Calculated properties

bare MgO(100), ordered monolayer of the thiol C12H26S (R-SH → RS* + H*, R = dodecyl, H* on a surface anion), 3.25 molecules per nm², 2 per cell | r²SCAN+rVV10 on rev-vdW-DF2 geometries (remark: this kind of calculation missed its lab check; such changes were mostly too negative; protons moved, so the layer isn't quite the equation's product) | change in work function on coating (the step in the vacuum level, with no band bending): 0.52 eV
wurtzite-phase CdS (P6_3mc) with an I concentration of 2.8×10²⁰ cm⁻³ (1.39% of the S sites), ordered neutral dopants, r2SCAN+rVV10 lattice parameters of the pristine host, spin-orbit coupling neglected | LAK on r²SCAN geometries (remark: not checked against measurements) | shift on doping of the lowest level into which the valence band edge splits: -0.234 eV | spectral weight of the lowest level into which the valence band edge splits: 8 % | shift on doping of the second-lowest level into which the valence band edge splits: 0.006 eV | spectral weight of the second-lowest level into which the valence band edge splits: 91 %
Ni2Si (Pnma), Co2Si-type structure, axes b < a < c, in shear on (010) along [001], other stresses relaxed | r²SCAN | strain energy (at 1.4% shear strain): 0.4 meV/atom | strain energy (at 3.5% shear strain): 2.6 meV/atom | strain energy (at 7% shear strain): 10.5 meV/atom | strain energy (at 10.5% shear strain): 22.2 meV/atom | strain energy (at 14% shear strain): 35.6 meV/atom | strain energy (at 17.5% shear strain): 49.6 meV/atom
O vacancy with added H and OH near the interface of SiO2 on Si(001) (model 3), 0.3 Å deep in Si, measured from interface 1 | HSE06 (remark: one site in one model; a lower structure may be missing; not checked against measurements) | passivation reaction energy (negative if exothermic) exchanging atoms with H2 molecules and O2 molecules (Fermi level at mid-gap of Si): -3.74 eV | passivation reaction energy (negative if exothermic) from H2O (Fermi level at mid-gap of Si): -1.13 eV
elementary step AlH₃Cl* + * → AlH₂Cl* + H* on Mo(110) | r²SCAN+rVV10//rev-vdW-DF2 (remark: the same calculation in rev-vdW-DF2 missed its lab check; a bond is so stretched that an adsorbate may be little more than its pieces; the path may not begin at the reactant's pose; no saddle was found on the path) | energy of the proposed path's top above the adsorbed reactant: 0.05 eV
rhombohedral perovskite lanthanum aluminate, Ti_La defect | G₀W₀@r²SCAN + r²SCAN relaxation energies (remark: less sure for a partly filled d or f shell; r2SCAN misplaces the host's 4f levels; the host's gap may be too narrow; not converged with the cell's size; not checked against measurements) | transition level above valence band (+1/0): 2.56 eV
tellurium-I, Kᵢ defect | HSE06 | distance from the K atom to its nearest neighbour, Te (charge +1): 3.11 Å
monoclinic HfO2 (P21/c), C on O's site next to La on Hf's site, on the O site with 4 Hf neighbours at a mean 2.20 Å, net spin 1 μB at charge -2 and 0 μB at charge -3, in a metastable form at charge -3 | DD-r²SCAN (remark: the pair isn't bound at some charges; such values missed their lab check) | vertical emission energy if radiative (electron capture at charge -2): 1.11 eV | vertical photoionization energy (electron release from charge -3): 3.06 eV